Computed values

Within r2SCAN on HSE06 geometries, the W_In-V_In complex in c-indium oxide (charge +1, spin 1/2, on the In site with 6 O at a mean 2.18 Å and the In site with 6 O at a mean 2.19 Å, about C1 symmetry, nucleus: In with 6 O at 2.11 to 2.22 Å, 2.16 Å from the atom with the most spin) (remark: this charge is never the stable one) is found to have a quadrupole coupling eQVzz/h of ¹¹⁵In of -99.9 MHz and a net spin on the atom (in its Voronoi cell) of -0.006 electrons.